Simulation summary

monoclinic Cs2 Pb2 Se4 Sr1 [#12]
functional: HSE
lowest optical phonon frequency at Γ (imaginary shown as negative): 21.93 cm-1

trigonal Eu1 Mn2 P2 [#164]
functional: HSE
net spin moment: 3.4 μB per atom

tetragonal Al5 Cu1 [#123]
functional: HSE
remark: doubtful: it includes the strain energy of another functional's geometry
ΔE$_f$: -0.1 eV atom⁻¹

Y2Ag [I4/mcm]
functional: vdW-DF3-opt1
ΔE$_f$: -0.2 eV atom⁻¹

rhombohedral Cu1 Ni1 Sr1 Zn1 [#160]
functional: r²SCAN
remark: without LO-TO splitting
ω$_{max}$(Γ): 243 cm-1

monoclinic Cd1 Cu2 Se1 Si1 Te3 [#8]
functional: GGA-PBEsol
remark: doubtful: the gap is so narrow that the bands may be inverted
m$_h$* (harmonic average over directions): 0.128 m_e

HfZrCo2Zn [Imm2], +2.25% uniaxial strain along [010]
functional: r²SCAN
mean atomic volume: 16 A^3/atom

tetragonal In1 Ti2 Zn1 [#123]
functional: HSE
ΔE$_f$: -0.2 eV atom⁻¹

trigonal Ag1 Cd1 La1 Sb2 [#156], applied [11$\bar{2}$0]–[1$\bar{1}$00] shear of +4.5%
functional: rev-vdW-DF2
ΔE vs. the undeformed cell: 4.984 meV per atom
shear stress: 1.249 GPa

cubic Cu1 Hf1 In1 Pd1 [#216]
functional: GGA-PBEsol
ΔE$_f$: -0.5 eV atom⁻¹

Sr2SeH2 [I4/mmm], on the lattice of Sr2TeH2
functional: r²SCAN
remark: without LO-TO splitting
ω$_{max}$(Γ): 878 cm-1

orthorhombic B2 Mn2 Si1 [#65]
functional: LDA
mean atomic volume: 8 A^3/atom